DFT results

LAK + defect scattering theory predicts that interstitial B next to a vacancy of Au in Au [Fm-3m] (remark: another form has nearly the same energy) has a dρ_0/dc (c → 0) of 6.58 μΩ cm per at.%.